Calculated properties

LDA gives Pd5Hg (Cmmm) (on the lattice of Pd5Zn) a calculated E_gap of 0.0 eV.
PBEsol+DMFT gives hexagonal MoSi2C3 (P6_3mc) a maximum long-time d-shell magnetic moment in the paramagnetic phase of 0.144 Bohr magnetons, a max. d-shell μ_inst of 1.744 Bohr magnetons and a quasi-particle mass in units of the bare band mass of 1.131.
r²SCAN predicts that tetragonal AuCuIn2Se4 (I-4) has a unit-cell parameter a of 5.919 angstrom, a lattice constant c of 11.90 angstrom, a density ρ of 6.423 g cm⁻³ and an avg. NN distance rNN of 2.495 angstrom.
r²SCAN gives hexagonal BaAuSn (P6_3/mmc) (ε_biax = +1.5% in the (11-20) plane, all other strains zero) a calculated E_gap of 0.0 eV.
PBEsol predicts that tetragonal Ti5Rh (P4/mmm) has a ΔEf of -0.3 eV atom⁻¹.
r2SCAN+rVV10 gives rhombohedral Hf2Cr3Mn (R-3m) (remark: doubtful: the reference from which the result counts may be unsound) a ΔEf of 0.0 eV atom⁻¹.
r²SCAN gives BaAu2Ni (R-3m) a resistivity–mean free path product in the basal plane of 10.46 10⁻¹⁶ Ω m² and a ρλ figure of merit for c-axis transport of 53.43 10⁻¹⁶ Ω m².
r²SCAN gives trigonal Ta4Al2CN (P-3m1) an electron-phonon resistivity at 300 K of 20 μΩ-cm.
r²SCAN predicts that tetragonal Ba2Sb (I4/mmm) (uniaxially strained by -0.5% along [110]) (remark: doubtful) has a DOS near EF (about ±0.2 eV) of 0.463 states/eV per atom.
HSE06 gives monoclinic Ga4B2N4AsP (Cm) a maximum phonon frequency at Γ (simulation cell) of 839.6 cm^-1 and a formation energy referenced to the Imm2 phases of Ga2BN2P and Ga2BN2As of 1.695 meV/atom.
PET-OMat-S (machine-learned potential) gives V2CN (P-6m2) a mean atomic volume of 10 Å^3/atom.
PBEsol predicts that tetragonal Al2TeSe4 (I4/m) (ε_biax = +2% in the (001) plane, all other strains zero) has an E(ε) − E(0) of 2.336 meV/atom and an average in-plane stress (tensile positive) of 0.766 GPa.